Calculated properties

r²SCAN molecular dynamics gives the recoil ejection of CuF from the surface of initially bare Cu(111), then modified (added F: 1.5 per nm²) (kick along the outward normal to the group CuF as a whole with ligands that it shared with its neighbours, which has 9 Cu-Cu and 2 F-Cu bonds to the surface and whose Cu lies 1.40 Å below the highest atom, 0.66 nm² cell at 0 K, one trajectory after a recoil of 5.423 eV) (remark: may be off, as the trajectory didn't conserve energy well) a rise of the CuF (at 144.79 fs) of 3.51 Å.